In-Zn-O in the amorphous phase (In:Zn at. ratio 1:5), Zn atom (bonded to 4 O at 1.94 to 2.07 Å), no defects, quench #5 | HSE06 on r²SCAN geometries (remark: such values missed their lab check; a learned potential made the glass) | quadrupole coupling C_Q of ⁶⁷Zn 15.1 MHz
a-InGaZnO (In:Ga:Zn = 1:3:6), Zn atom (bonded to 3 O; 3.41 Å from the defect) at an O vacancy (charge +2; the missing O was bonded to 1 In and 3 Zn; nearest metals Zn at 2.0 Å, Zn at 2.0 Å, In at 2.4 Å, Zn at 2.5 Å and Zn at 2.9 Å) | r²SCAN (remark: such values missed their lab check; a learned potential made the glass) | quadrupole coupling C_Q of ⁶⁷Zn 56.2 MHz | field-gradient asymmetry η 0.23
amorphous Ga-Zn oxide (Ga:Zn = 1:1), Zn atom (bonded to 4 O at 1.94 to 2.06 Å), defect-free, quenched sample 5 | HSE06 on r²SCAN geometries (remark: such values missed their lab check; a learned potential made the glass; the sign means little, as η is near 1) | quadrupole coupling C_Q of ⁶⁷Zn -19.1 MHz
Ga-Zn-O in the amorphous phase (Ga:Zn at. ratio 1:2), Zn atom (with a share of the trapped electrons; neighbours O at 1.96, 1.99 and 2.07 Å; nearest metal Ga at 2.55 Å; 1.65 Å from the defect) at an O vacancy (charge 0; the missing O was bonded to 1 Ga and 3 Zn; nearest metals Ga at 1.4 Å, Zn at 1.6 Å, Zn at 2.2 Å, Zn at 2.3 Å and Zn at 3.2 Å) | HSE06 on r²SCAN geometries (remark: such values missed their lab check; a learned potential made the glass) | quadrupole coupling C_Q of ⁶⁷Zn 10.1 MHz | field-gradient asymmetry η 0.54
amorphous In-Zn oxide (In:Zn = 1:2), Zn atom (bonded to 4 O; 2.77 Å from the defect) at an O vacancy holding one H (charge -1; as H on metal; the missing O was bonded to 4 Zn; nearest metals Zn at 1.6 Å, Zn at 1.6 Å, Zn at 1.8 Å, Zn at 2.1 Å and Zn at 3.3 Å) | HSE06 on r²SCAN geometries (remark: such values missed their lab check; a learned potential made the glass; it may ionize in a larger cell; metals trap two of the electrons, and in HSE06 such forms are almost never as stable as charge +1) | quadrupole coupling C_Q of ⁶⁷Zn 16.1 MHz
amorphous Ga-Zn oxide (Ga:Zn = 1:5), Zn atom (neighbours O at 1.95, 2.05, 2.12 and 2.42 Å; H at 1.74 Å; nearest metal Ga at 2.96 Å; 1.74 Å from the defect) at an O vacancy with one H 2.3 Å away (charge -1; as H on metal; the missing O was bonded to 2 Ga and 1 Zn; the metals nearest to the vacant site are Ga at 1.6 Å, Ga at 1.8 Å, Zn at 2.5 Å, Zn at 2.9 Å and Zn at 3.3 Å) | HSE06 on r²SCAN geometries (remark: such values missed their lab check; a learned potential made the glass; metals trap two of the electrons, and in HSE06 such forms are almost never as stable as charge +1) | quadrupole coupling C_Q of ⁶⁷Zn 39.5 MHz | field-gradient asymmetry η 0.32
In-Zn-O in the amorphous phase (In:Zn at. ratio 1:3), Zn atom (bonded to 4 O; 3.87 Å from the defect) at interstitial H (charge +1; as a hydroxyl; nearest metals Zn at 2.4 Å, Zn at 2.5 Å, Zn at 2.7 Å, In at 2.8 Å and Zn at 3.0 Å) | HSE06 on r²SCAN geometries (remark: such values missed their lab check; a learned potential made the glass; the sign means little, as η is near 1) | quadrupole coupling C_Q of ⁶⁷Zn -15.9 MHz
amorphous In-Zn oxide (In:Zn = 2:1), Zn atom (bonded to 4 O; 3.87 Å from the defect) at an O vacancy (charge 0; the missing O was bonded to 3 In and 1 Zn; nearest metals Zn at 1.8 Å, In at 1.8 Å, In at 2.5 Å, In at 2.7 Å and Zn at 3.8 Å) | r²SCAN (remark: such values missed their lab check; a learned potential made the glass) | quadrupole coupling C_Q of ⁶⁷Zn 23.9 MHz | field-gradient asymmetry η 0.47
amorphous In-Zn oxide (In:Zn = 1:1), Zn atom (bonded to 4 O at 1.92 to 2.03 Å) (the highest in coupling of 3 such), defect-free, quenched sample 7 | HSE06 on r²SCAN geometries (remark: such values missed their lab check; a learned potential made the glass) | quadrupole coupling C_Q of ⁶⁷Zn 21.0 MHz
a-InGaZnO (In:Ga:Zn = 2:1:3), Zn atom (bonded to 4 O; 2.34 Å from the defect) at interstitial H (charge +1; as a hydroxyl; nearest metals Zn at 2.3 Å, Ga at 2.5 Å, Ga at 2.6 Å, In at 2.6 Å and In at 2.9 Å) | r²SCAN (remark: such values missed their lab check; a learned potential made the glass) | quadrupole coupling C_Q of ⁶⁷Zn 21.4 MHz | field-gradient asymmetry η 0.85
Ga-Zn-O in the amorphous phase (Ga:Zn at. ratio 2:1), Zn atom (bonded to 4 O at 1.95 to 2.09 Å), no defects, quench #7 | r²SCAN (remark: such values missed their lab check; a learned potential made the glass) | quadrupole coupling C_Q of ⁶⁷Zn 33.4 MHz | field-gradient asymmetry η 0.67